DFT results

Calculations on BePbSTe (R3m) (-1.2% uniaxial strain along [11-20]) with rev-vdW-DF2 yield a volume per atom of 23 Å^3/atom.